First-principles data

## CH₃I/Al₃Ta(110) (Al-terminated)
detailed balance with unit sticking on optB88-vdW//rev-vdW-DF2 results
remark: the same calculation in rev-vdW-DF2 missed its lab check on binding energies
log10 of the desorption rate constant in s⁻¹ (200 °C): 10.1
log10 of the desorption rate constant in s⁻¹ (300 °C): 10.8
log10 of the desorption rate constant in s⁻¹ (400 °C): 11.3

## SiH₃OH adsorbed on the Mo (110) facet
detailed balance with unit sticking on rev-vdW-DF2 results
remark: this method missed its lab check on binding energies; some starts fell apart, so it may be short-lived
log10 of the desorption rate constant in s⁻¹ (200 °C): -10.4
log10 of the desorption rate constant in s⁻¹ (300 °C): -5.6
log10 of the desorption rate constant in s⁻¹ (400 °C): -2.3

## H₂ on Al/Ni-terminated NiAl(110)
detailed balance with unit sticking on optB88-vdW//rev-vdW-DF2 results
remark: the same calculation in rev-vdW-DF2 missed its lab check on binding energies
log10 of the desorption rate constant in s⁻¹ (200 °C): 11.6
log10 of the desorption rate constant in s⁻¹ (300 °C): 11.6
log10 of the desorption rate constant in s⁻¹ (400 °C): 11.5

## SiClI₃ adsorbed at the (011) face of PtSi with Si termination (axis convention b < a < c)
detailed balance with unit sticking on r2SCAN+rVV10//rev-vdW-DF2 results
remark: the same calculation in rev-vdW-DF2 missed its lab check on binding energies; a pose with a barely broken bond is lower; some starts fell apart, so it may be short-lived
log10 of the desorption rate constant in s⁻¹ (200 °C): 9.9
log10 of the desorption rate constant in s⁻¹ (300 °C): 11.1
log10 of the desorption rate constant in s⁻¹ (400 °C): 11.9

## NO* on Si-terminated t-MoSi₂(112)
detailed balance with unit sticking on rev-vdW-DF2 results
remark: this method missed its lab check on binding energies; the surface itself rearranges
log10 of the desorption rate constant in s⁻¹ (200 °C): -9.2
log10 of the desorption rate constant in s⁻¹ (300 °C): -4.6
log10 of the desorption rate constant in s⁻¹ (400 °C): -1.4

## CH2CCH2 adsorbed on Ir(211)
detailed balance with unit sticking on rev-vdW-DF2 results
remark: this method missed its lab check on binding energies
log10 of the desorption rate constant in s⁻¹ (200 °C): -13.2
log10 of the desorption rate constant in s⁻¹ (300 °C): -7.8
log10 of the desorption rate constant in s⁻¹ (400 °C): -4.0

## SiH₃Cl on Ni/Si-terminated NiSi(111)
detailed balance with unit sticking on r2SCAN+rVV10//rev-vdW-DF2 results
remark: the same calculation in rev-vdW-DF2 missed its lab check on binding energies
log10 of the desorption rate constant in s⁻¹ (200 °C): 11.5
log10 of the desorption rate constant in s⁻¹ (300 °C): 12.0
log10 of the desorption rate constant in s⁻¹ (400 °C): 12.3

## adsorbed acacH on Rh(111), Hacac: acetylacetone (enol)
detailed balance with unit sticking on r2SCAN+rVV10//rev-vdW-DF2 results
remark: the same calculation in rev-vdW-DF2 missed its lab check on binding energies; the slab's lower magnetic state isn't used
log10 of the desorption rate constant in s⁻¹ (200 °C): -2.1
log10 of the desorption rate constant in s⁻¹ (300 °C): 1.7
log10 of the desorption rate constant in s⁻¹ (400 °C): 4.3